First-principles data

formula & theory & remark & result \\
\hline
Mo(321) with adsorbed cyclo-CCHCHCHCHCH & rev-vdW-DF2 & - & nearest-neighbour C_ads–Mo_surf distance 2.15 angstrom; nearest-neighbour H_ads–Mo_surf distance 2.02 angstrom; longest C–C bond in the adsorbed species 1.49 angstrom; d_C–H of the adsorbed species 1.15 angstrom \\
CH2C(C)NH2 adsorbed on the Mo/N-terminated (001) surface of β-Mo2N & rev-vdW-DF2 & the program warned about an electronic state & nearest-neighbour C_ads–Mo_surf distance 2.06 angstrom; nearest-neighbour N_ads–Mo_surf distance 2.24 angstrom; longest C–C bond in the adsorbed species 1.43 angstrom; d_C–H of the adsorbed species 1.09 angstrom; d_C–N of the adsorbed species 1.46 angstrom; d_N–H of the adsorbed species 1.02 angstrom \\